Simulation summary

| Formula | Case | Functional | Remark | Result |
|---|---|---|---|---|
| two-atom system of uncharged Na and Pb in free space | lead projectile, sodium target at rest, energies in the laboratory system, classical scattering by the repulsive branch of the lowest state identified | scalar-relativistic r2SCAN | not checked against measurements | Sn at 1001 eV 715 eV Å²; Sn at 3004 eV 1300 eV Å²; Sn at 10013 eV 2200 eV Å²; Sn at 30038 eV 3270 eV Å² |
| two-atom system of uncharged I and Hf in free space | hafnium projectile, iodine target at rest, energies in the laboratory system, classical scattering by the repulsive branch of the lowest state identified | scalar-relativistic r2SCAN | not checked against measurements | Sn at 241 eV 684 eV Å²; Sn at 722 eV 1300 eV Å²; Sn at 2406 eV 2440 eV Å²; Sn at 7219 eV 4120 eV Å² |
| two-atom system of uncharged Ne and Cs in free space | neon projectile, cesium target at rest, energies in the laboratory system, classical scattering by the repulsive branch of the lowest state identified | scalar-relativistic r2SCAN | not checked against measurements; the basis may hold a barely bound electron too tightly | Sn at 3456 eV 393 eV Å² |
| two-atom system of uncharged Cl and Ba in free space | chlorine projectile, barium target at rest, energies in the laboratory system, classical scattering by the repulsive branch of the lowest state identified | scalar-relativistic r2SCAN | not checked against measurements | Sn at 126 eV 201 eV Å²; Sn at 377 eV 356 eV Å²; Sn at 1258 eV 577 eV Å²; Sn at 3774 eV 837 eV Å² |
| two-atom system of uncharged Li and Co in free space | cobalt projectile, lithium target at rest, energies in the laboratory system, classical scattering by the repulsive branch of the lowest state identified | scalar-relativistic r2SCAN | not checked against measurements | Sn at 949 eV 255 eV Å²; Sn at 2848 eV 389 eV Å²; Sn at 9492 eV 534 eV Å²; Sn at 28475 eV 615 eV Å² |
| two-atom system of uncharged Ga and Xe in free space | xenon projectile, gallium target at rest, energies in the laboratory system, classical scattering by the repulsive branch of the lowest state identified | scalar-relativistic r2SCAN | not checked against measurements | Sn at 288 eV 637 eV Å²; Sn at 865 eV 1170 eV Å²; Sn at 2883 eV 2180 eV Å²; Sn at 8649 eV 3420 eV Å² |
| two-atom system of uncharged Al and Se in free space | aluminum projectile, selenium target at rest, energies in the laboratory system, classical scattering by the repulsive branch of the lowest state identified | scalar-relativistic r2SCAN | not checked against measurements; the basis may hold a barely bound electron too tightly | Sn at 1342 eV 484 eV Å²; Sn at 4025 eV 666 eV Å² |
| an isolated pair of neutral Kr and I atoms | lowest electronic state found, classical scattering by the repulsive part of the potential, Kr striking I at rest, by laboratory energy | scalar-relativistic r2SCAN | not checked against measurements | Sn at 166 eV 452 eV Å²; Sn at 498 eV 818 eV Å²; Sn at 1660 eV 1470 eV Å²; Sn at 4981 eV 2300 eV Å² |